| Crystal | Symmetry | Case | Theory | Remark | Result |
|---|---|---|---|---|---|
| Sn3PtS6Se2 | P3m1 | - | vdW-DF-C09 | - | hole mass (harmonic mean over directions) 1.541 m_e |
| tetragonal bismuth niobate | I41/a | - | r2SCAN | - | hole mass (harmonic mean over directions) 1.268 m_e |
| rhombohedral GaAl2B2P5 | R3m | - | r2SCAN | - | hole mass (harmonic mean over directions) 0.357 m_e; median energy of the optical transitions 5.356 eV |
| C4H11NO2 | P21/c | at 3 GPa | rVV10 | doubtful: two programs disagree under rVV10 | hole mass (harmonic mean over directions) 1.395 m_e |
| tetragonal carbon disulfide | P42/mnm | - | TM | doubtful | hole mass (harmonic mean over directions) 1.227 m_e |
| monoclinic MgBi2O4 | C2/m | - | r2SCAN | - | hole mass (harmonic mean over directions) 0.955 m_e |
| C10H8Cl2F2N2Pt | P-1 | at 0.5 GPa | LDA | doubtful | hole mass (harmonic mean over directions) 8.617 m_e |
| trigonal Sr3Mg2Cu2As4 | P-3m1 | - | PBEsol | - | hole mass (harmonic mean over directions) 0.109 m_e |